Computed values

r²SCAN gives an H on metal at interstitial H (charge -1) in non-crystalline In-Zn oxide of metal composition In:Zn = 1:5 (remark: such values missed their lab check, which had only other elements; a learned potential made the glass; some sites aren't minima in HSE06; some sites include a lasting rearrangement of the glass; most sites probably have a lower form) an average absolute value of C_Q(²H) across 24 sites of 0.058 MHz, a minimum magnitude of the ²H quadrupolar coupling constant C_Q over 24 sites of 0.045 MHz, a largest absolute ²H quadrupole coupling constant C_Q among 24 sites of 0.077 MHz, a site-to-site variation in the absolute ²H quadrupole coupling constant C_Q (1σ, 24 sites) of 0.010 MHz, an average absolute quadrupolar coupling constant C_Q of H-2, 4 sites bonded to 1 In and 1 Zn of 0.058 MHz and a magnitude of the ²H quadrupole coupling constant C_Q (e²qQ/h), mean of 12 sites bonded to 2 Zn of 0.058 MHz.
r²SCAN+rVV10//rev-vdW-DF2 predicts that the reaction SiHN(C(CH<sub>3</sub>)(NCH<sub>3</sub>))(CH<sub>3</sub>)* → SiN(C(CH<sub>3</sub>)(NCH<sub>3</sub>))(CH<sub>3</sub>)* + H* on Ni/Si-terminated NiSi(010) (axes b < a < c) (remark: not checked against measurements) has a reaction energy E<sub>rxn</sub>, non-interacting separate adsorbates of -0.26 eV.
DD-PBE0 on HSE06 geometries gives the carbon-nitrogen pair (C<sub>O</sub>–N<sub>O</sub>) in m-zirconia (charge 0, spin 1/2, on the O site with 4 Zr at a mean 2.21 Å and the O site with 3 Zr at a mean 2.09 Å, about C1 symmetry, nucleus: Zr with 5 O at 2.03 to 2.46 Å, 1 C at 2.13 Å and 1 N at 2.15 Å, 2.15 Å from the atom with the most spin) (remark: this charge is never the stable one; the isotropic part is numerically unsure by about 3 MHz; the isotropic part lacks core polarization) a ⁹¹Zr Fermi contact term A<sub>iso</sub> of 10.2 MHz.
HSE06 on r²SCAN+rVV10 geometries gives 4-layer GaS with AbbA BccB CaaC BccB stacking (stacking order: bottom → top, anions: uppercase) (remark: not checked against measurements) a zone-center VBM energy with the top-side vacuum level set to zero of -6.268 eV, a layer 1 contribution to the VBM (layers counted from the bottom) of 13 %, a layer 2 contribution to the VBM (layers counted from the bottom) of 37 %, a layer 3 contribution to the VBM (layers counted from the bottom) of 37 %, a layer 4 contribution to the VBM (layers counted from the bottom) of 13 % and a CBM at M vs. vacuum (top surface) of -3.707 eV.
RPBE//rev-vdW-DF2 gives the reaction Ni(CH2CHCH2)(Cp)* → Ni(CH2CHCH)(Cp)* + H* on Ni-terminated δ-Ni2Si(100) (axes b < a < c) precovered with 1.9 CH2CHCH2 per nm² (surface cell area 1.05 nm²) (remark: the layer rearranges into a higher form than its reference, and a lower one may exist; an adsorbate's ring lies on the surface, and has nearly left its metal; the reactant is unbound in this method, so this means little) an energy barrier for the surface reaction from the adsorbed initial state of 0.63 eV.
r²SCAN+rVV10 with spin–orbit coupling gives Ni on Mo's site beside an adatom of H in free-standing monolayer 2H-MoS2 (remark: such values missed their lab check) an ε(+/0) − E<sub>v</sub> of 0.32 eV, an E<sub>c</sub> − ε(+/0) of 1.41 eV, a (+1/0) charge transition level relative to the vacuum level of -5.81 eV, an ε(0/−) − E<sub>v</sub> of 1.19 eV, an E<sub>c</sub> − ε(0/−) of 0.54 eV and a (0/-1) charge transition level relative to the vacuum level of -4.94 eV.
HISS predicts that the carbon-lanthanum pair (C<sub>O</sub>–La<sub>Hf</sub>) in monoclinic hafnium oxide (P2<sub>1</sub>/c) (O sublattice position coordinated by 4 Hf atoms, mean separation 2.20 Å, total spin magnetization 0 μB (charge state -1), 1 μB (charge state -2), metastable state of the -1 defect) (remark: a lower electronic state was found; the host also self-traps holes; such barriers missed their lab check, and real ones can be far lower) has a height of the crossing point above the initial-state minimum in the configuration coordinate diagram, hole capture at q = -2 of 1.56 eV and a Marcus activation energy for hole capture by the defect in charge state -2 of 1.44 eV.
r²SCAN-D4/SMD//B3LYP-D4 with no outer waters gives [Cr(C<sub>3</sub>H<sub>4</sub>N<sub>2</sub>)(H<sub>2</sub>O)<sub>5</sub>]³⁺ + C<sub>3</sub>H<sub>4</sub>N<sub>2</sub> ⇌ [Cr(C<sub>3</sub>H<sub>4</sub>N<sub>2</sub>)<sub>2</sub>(H<sub>2</sub>O)<sub>4</sub>]³⁺ + H<sub>2</sub>O in water (ligand, in any protonation state: imidazole) (remark: the same calculation in ωB97M-V/SMD missed its lab check; the method's mean absolute error on like measurements is 10.1 log units) a log stability constant (log₁₀ K) at 25 °C of 7.0.
r²SCAN gives Mn_Mo substitution at the coincidence-site-lattice interface between tetragonal MoSi<sub>2</sub>(110) and β-Si<sub>3</sub>N<sub>4</sub>(0001) (interfacial solute density of one atom per 0.53 nm², 3:1 surface cells in coincidence at 29.9°, Si<sub>3</sub>N<sub>4</sub> side strained by 3.1% and 2.8%) (remark: not checked against measurements; an idealized interface, with no sites tried inside the Si3N4; the fracture surfaces are metastable; includes a transfer of charge that parted faces wouldn't have) an E<sub>seg</sub>^surf for solute left on Si<sub>3</sub>N<sub>4</sub> after separation (reference: substitutional site in bulk MoSi<sub>2</sub>, negative if bound) of -0.78 eV.
PBEsol on HSE06 geometries gives the hafnium-oxygen pair (Hf<sub>Si</sub>–O<sub>N</sub>) in β-silicon nitride (charge 0, spin 1/2, on the N site with 3 Si at a mean 1.73 Å, about Cs symmetry, nucleus: Si with 4 N at 1.68 to 1.76 Å, 2.95 Å from the atom with the most spin, mean of 2 alike) (remark: this charge is never the stable one; the isotropic part lacks core polarization) an isotropic part of the ²⁹Si hyperfine tensor of -9.50 MHz and a ²⁹Si anisotropic HFCC A<sub>aniso</sub> (A∥ = A<sub>iso</sub> + 2A_aniso) of -4.09 MHz.
LAK on r²SCAN geometries predicts that a Zn atom (with a share of the trapped electrons; neighbours O at 2.01, 2.03 and 2.04 Å; nearest metal Zn at 2.66 Å; 1.55 Å from the defect) at an O vacancy (charge 0; the missing O was bonded to 2 In and 2 Zn; nearest metals Zn at 1.6 Å, Zn at 1.7 Å, In at 2.0 Å, In at 2.3 Å and Ga at 3.3 Å) in non-crystalline In–Ga–Zn oxide with [In]:[Ga]:[Zn] = 5:1:3 (remark: such values missed their lab check; a learned potential made the glass; the structure isn't a minimum in HSE06; the sign means little, as η is near 1) has an electric quadrupole interaction constant C_Q(⁶⁷Zn) of -11.4 MHz and a quadrupolar asymmetry of 0.86.
r²SCAN gives cleavage fracture on (100) planes in BeCu (Pm-3m) (cleaved between atomic layers 1.34 Å apart, one surface Cu-terminated and the other Be-terminated) a tensile stress across the cleavage plane when rigidly opened by 0.15 Å of 11.6 GPa, a tensile stress across the cleavage plane when rigidly opened by 0.3 Å of 19.0 GPa, a tensile stress across the cleavage plane when rigidly opened by 0.45 Å of 23.4 GPa, a tensile stress across the cleavage plane when rigidly opened by 0.6 Å of 25.3 GPa, a tensile stress across the cleavage plane when rigidly opened by 0.71 Å of 25.7 GPa and a tensile stress across the cleavage plane when rigidly opened by 0.8 Å of 25.3 GPa.
r²SCAN predicts that monoclinic (P21/c) ZrO2 with Al on 6.25% of the cation sites and H on 3.12% of the anion sites (stress-free, one quasi-random Zr30Al2O62H2 cell) (remark: not checked against measurements) has an ε<sub>∞</sub> (mean) of 4.77.
rev-vdW-DF2//r²SCAN+rVV10 predicts that the reaction Al(NH3)* + NH3(g) → Al(NH3)2* at a top Al atom (originally bonded to 6 F) on alpha-AlF<sub>3</sub> (01-12), 6-fold coordinated site (1.92 nm² surface cell) (remark: not checked against measurements; a state may be metastable) has an energy of reaction for ligand uptake of -0.12 eV.
r²SCAN+rVV10 predicts that the reaction Ge-Ge + CH3OH → Ge-OCH3 + H-Ge of one molecule with one Ge-Ge bond in GeSe in non-crystalline form (at one 2.52 Å bond picked for a low transition state and for a low product, with the attacked Ge bonded to 3 Se and 1 Ge, and the leaving Ge to 2 Se and 2 Ge at angles of 96°, 102° and 140° to the bond, with the molecule beside it, before it reacts) (remark: a learned potential made the glass) has a partial charge of the attacked germanium from Bader analysis of 0.78 e, a Bader charge on the leaving Ge atom of 0.50 e, a Bader charge of the molecule-derived O of -1.20 e and a q<sub>Bader</sub>(transferred H) of 0.59 e.
one-shot HSE06 on r²SCAN+rVV10 orbitals and geometries gives an antipolar o-Hf<sub>0.5</sub>Zr<sub>0.5</sub>O<sub>2</sub> (001) film (Pbca, freestanding, 6 cation layers thick) (10.0 × 5.2 × 5.1 Å indexing cell, Hf,Zr alternating planes, bare, 2 Gd_Hf with 1 V_O per 53 Å² cell, surface-cation-layer dopants) (remark: not checked against measurements; includes a lasting rearrangement of the host) a dopant solution energy (bixbyite Gd<sub>2</sub>O<sub>3</sub> consumed, monoclinic HfO<sub>2</sub> formed) of -0.367 eV per Gd.
PBEsol on r²SCAN+rVV10 geometries predicts that anatase-phase TiO<sub>2</sub> with 1 Ti replaced by Gd and 1 O replaced by F in a cell of 16 formula units (most stable configuration found, fully relaxed, Pm symmetry, ideal anatase axes, a ≤ b) (remark: not checked against measurements; functionals give different space groups) has an a-axis Born effective charge averaged over the Ti atoms of 6.29 e, a mean Born effective charge Z*<sub>bb</sub> of Ti of 6.39 e, an average Born effective charge of Ti along the c axis of 5.59 e, an a-axis Born effective charge averaged over the Gd atoms of 3.73 e, a mean Born effective charge Z*<sub>bb</sub> of Gd of 4.63 e and an average Born effective charge of Gd along the c axis of 4.29 e.
HSE06-D3(BJ)//r²SCAN+rVV10 predicts that the reaction NH3(g) → NH2* + H* (dissociative adsorption; NH2 goes to the Ge atom and H to the Sn atom) at neighbouring atoms of two dimers in one row (bare Ge and bare Sn) on 2×1-reconstructed clean Ge(001) (2.56 nm² surface cell) (remark: not checked against measurements) has a reactant adsorption energy (negative if bound) of -1.18 eV and an energy of reaction, from isolated reactants to product of -0.30 eV.
r²SCAN on HSE06 geometries predicts that the gallium-gallium pair (Ga<sub>Si</sub>–Ga<sub>Si</sub>) in zinc-blende SiGe (F-43m) (an ordered alloy, charge -1, spin 1/2, about C2v symmetry, nucleus: Ge with 2 Si at 2.37 Å and 2 Ga at 2.44 Å, with the most spin) (remark: the cell is far too small for this state) has a Voronoi atomic spin population ρ of 0.086 electrons.
DD-PBE0 on HSE06 geometries predicts that cobalt replacing hafnium in HZO (Pc) (polar orthorhombic phase, Hf and Zr in alternate (001) planes, charge -1, spin 2, about C1 symmetry, nucleus: Zr with 7 O at 2.00 to 2.29 Å, 3.54 Å from the atom with the most spin) (remark: not checked against measurements; the sign means little, as η is near 1) has a C<sub>Q</sub>(⁹¹Zr) of -23.4 MHz.
optB88-vdW//rev-vdW-DF2 gives the reaction WOF4* → WOF3* + F* on Si-terminated tetragonal WSi2(112) precovered with 14.5 F per nm² (1.24 nm² cell) (remark: the same calculation in rev-vdW-DF2 missed its lab check on clean surfaces' barriers; the surface itself rearranges; the layer has a lower arrangement that the search missed; the layer rearranges into a higher form than its reference, and a lower one may exist; may include a further rebuilding of the surface) an energy barrier for the surface reaction from the adsorbed initial state of 1.98 eV.
r²SCAN gives Cl grain-boundary diffusion in the Σ = 11 (113)[1-10] symmetric tilt GB of FCC Au (remark: this method missed its lab check) a vacancy-mediated migration barrier of substitutional Cl on Au sites along [1-10], as an Cl–vacancy pair of 0.83 eV, a vacancy-mediated migration barrier of substitutional Cl on Au sites along [33-2], as an Cl–vacancy pair of 1.07 eV, a barrier to chlorine migration by an interstitial or interstitialcy mechanism along [1-10] of 0.22 eV and a barrier to chlorine migration by an interstitial or interstitialcy mechanism along [33-2] of 0.33 eV.
HSE gives the antimony-zinc pair (Sb<sub>Sn</sub>–Zn<sub>Sn</sub>) in rutile tin dioxide (lowest-energy configuration for each charge state) (remark: the supercell may bias an open shell's anisotropy; not checked against measurements) a ΔE<sub>form</sub> at ε<sub>vol</sub> = -1.5% (hydrostatic), q = +1, E<sub>F</sub> at VBM of -10 meV, a ΔE<sub>form</sub> at ε<sub>vol</sub> = +1.5% (hydrostatic), q = +1, E<sub>F</sub> at VBM of -1 meV, a strain-induced shift in formation energy under -2% in-plane biaxial strain on (001), q = +1, E<sub>F</sub> = E<sub>VBM</sub> of -39 meV, a strain-induced shift in formation energy under +2% in-plane biaxial strain on (001), q = +1, E<sub>F</sub> = E<sub>VBM</sub> of -28 meV, a ΔE<sub>form</sub> (-1% strain, uniaxial stress ∥ [100], q = +1, E<sub>F</sub> at VBM, most stable orientation) of -10 meV and a ΔE<sub>form</sub> (+1% strain, uniaxial stress ∥ [100], q = +1, E<sub>F</sub> at VBM, most stable orientation) of -8 meV.
LAK on r²SCAN geometries predicts that an O atom (bonded to 2 In and 2 Zn; 3.32 Å from the defect) at an O vacancy holding one H (charge -1; as H on metal; the missing O was bonded to 2 In and 2 Zn; nearest metals Zn at 1.5 Å, In at 1.7 Å, Zn at 2.1 Å, In at 2.5 Å and In at 3.5 Å) in non-crystalline In–Ga–Zn oxide with [In]:[Ga]:[Zn] = 2:1:3 (remark: such values missed their lab check; a learned potential made the glass; it may ionize in a larger cell; metals trap two of the electrons, and in HSE06 such forms are almost never as stable as charge +1; the sign means little, as η is near 1) has a ¹⁷O NMR quadrupolar coupling parameter C_Q of -1.68 MHz.